Calculated properties

Task: estimate the dielectric-dependent range-separated hybrid r2SCAN result for oxygen interstitial embedded in the layer of an unsupported 2H-MoTe<sub>2</sub> monolayer (remark: a charge is only barely stable).
Answer: favoured charge state q for E<sub>F</sub> in the middle of the gap 0.00 e, maximum stable defect charge q<sub>max</sub> 1 e and most negative thermodynamically stable charge -1 e